Calculated properties

[LDA] Ga2SeS [R3m], I substituting for Se, 1 in 7 (remark: doubtful: it includes the strain energy of another functional's geometry): energy of substitution = 1.4 eV